Simulation summary

Calculations on Mn-site Cd (4-fold site) in CuMn$_5$S$_8$ [I$\bar{4}$m2] (1 of 10 replaced) with optB88-vdW yield a N(E) within ~0.4 eV of E$_F$ of 0.600 states/eV per atom, a spin polarization near the Fermi level of -64.60 %, a net spin magnetic moment per cell of 13.03 μ_B and a maximum spin magnetic moment on a single atom of 3.438 μ_B.
With DFT-HSE06, we obtain for a neutral Cs antisite on the Rb site in CsRbHgTe [F$\bar{4}$3m] (32-atom simulation cell, with respect to the elemental phases) a defect formation energy of -0.06 eV.
With rVV10, we obtain for FeTa2S6 [Cm] a G$_{VRH}$ of 26.42 GPa, a Young's modulus E in the Hill approximation of 67.80 GPa and a ν$_H$ of 0.283.
Calculations on LiNbO3-type zinc metagermanate [R3c] with SCAN yield an average electron effective mass of 0.24 m₀.